Simulation summary

[r2SCAN+rVV10] film of orthorhombic CrB4(001) on orthorhombic YScO3(110) (remark: this method failed a lab check: work of separation): work of separation = 1.89 J/m²
[r2SCAN+rVV10] film of cubic MgO(100) on tetragonal AgGaTe2(101): work of separation = 0.29 J/m², shortest distance across = 2.46 Å, interface dipole = -0.48 eV
[r2SCAN+rVV10] film of cubic Pt(100) on cubic AgBr(100) (remark: this method failed a lab check: work of separation): work of separation = 1.48 J/m²
[r2SCAN+rVV10] P-4m2 AlInAs2(100) [zincblende (110)] on P-4m2 AlGaAs2(112) [zincblende (110)], fit 4: work of separation = 1.86 J/m², shortest distance across = 2.43 Å, interface dipole = 0.00 eV
[r2SCAN+rVV10] film of cubic Ca(100) on cubic Fe3Al(100): work of separation = 1.86 J/m², shortest distance across = 3.11 Å, contact potential = -1.23 eV
[r2SCAN+rVV10] Bi(0001)/Si-ended CoSi(111): work of separation = 1.52 J/m², contact angle = 0 degrees, spacing = 1.53 Å
[r2SCAN+rVV10] Ni(111)/N-ended tungsten carbide-type TaN(0001): work of separation = 3.72 J/m², work of adhesion (at most twice the metal's surface energy) = 3.72 J/m², contact angle = 60 degrees, spacing = 1.58 Å
[r2SCAN+rVV10] film of cubic HfIr3(100) on cubic TbZn(100): work of separation = 4.80 J/m², shortest distance across = 2.45 Å, contact potential = 0.84 eV
[r2SCAN+rVV10] film of tetragonal CuInS2(110) on cubic RbCl(110): work of separation = 0.43 J/m², shortest distance across = 2.55 Å, interface dipole = 1.95 eV
[r2SCAN+rVV10] Sb(0001)/Al-ended Nb2AlC(0001) (remark: this method failed its lab check): work of separation = 1.15 J/m², work of adhesion (at most twice the metal's surface energy) = 0.60 J/m², contact angle = 0 degrees
[r2SCAN+rVV10] P4/nmm CaHBr(001) on Pnma GeS(001): work of separation = 0.12 J/m², shortest distance across = 3.55 Å, interface dipole = -0.03 eV
[r2SCAN+rVV10] film of cubic CaO(100) on cubic YPtSb(100): work of separation = 0.69 J/m², shortest distance across = 2.21 Å, interface dipole = -1.39 eV
[r2SCAN+rVV10] Ag(001)/KTaO3(110) (remark: this method failed a lab check: a work of adhesion's change between two substrates): work of separation = 0.63 J/m², work of adhesion (at most twice the metal's surface energy) = 0.63 J/m², contact angle = 121 degrees
[r2SCAN+rVV10] film of rhombohedral Pt3Te4(0001) on orthorhombic FeAl6(111): work of separation = 1.02 J/m², shortest distance across = 2.62 Å, contact potential = 0.45 eV
[r2SCAN+rVV10] Pnma CaZrO3(001) on F-43m InP(110): work of separation = 1.35 J/m², shortest distance across = 2.14 Å, interface dipole = -1.70 eV
[r2SCAN+rVV10] film of trigonal Ta2N(10-10) on rhombohedral KYS2(10-14) (remark: this method failed a lab check: work of separation): work of separation = 1.46 J/m²
[r2SCAN+rVV10] film of orthorhombic Ga(001) on tetragonal Ga2Te5(101) (remark: this method failed a lab check: work of separation): work of separation = 0.67 J/m²
[r2SCAN+rVV10] film of trigonal SrMg2Sb2(0001) on orthorhombic MoO3(100): work of separation = 1.01 J/m², shortest distance across = 1.97 Å, interface dipole = -2.49 eV
[r2SCAN+rVV10] film of cubic LaMg(110) on cubic RuSi(110) (remark: this method failed a lab check: work of separation): work of separation = 3.28 J/m²
[r2SCAN+rVV10] film of cubic ZrO2(110) on monoclinic Nb2O5(100): work of separation = 2.15 J/m², shortest distance across = 1.93 Å, interface dipole = -2.77 eV
[r2SCAN+rVV10] film of cubic TiN(100) on tetragonal ZrAl3(001): work of separation = 1.68 J/m², shortest distance across = 2.16 Å, contact potential = -1.45 eV
[r2SCAN+rVV10] film of orthorhombic PtSi(100) on cubic GaP(110) (remark: this method failed a lab check: work of separation): work of separation = 1.38 J/m²
[r2SCAN+rVV10] film of hexagonal Sc5Si3(10-10) on tetragonal CuGaS2(101) (remark: this method failed a lab check: work of separation): work of separation = 2.21 J/m²
[r2SCAN+rVV10] film of orthorhombic LaInO3(100) on orthorhombic HfGeTe4(010): work of separation = 0.40 J/m², shortest distance across = 2.74 Å, interface dipole = -0.02 eV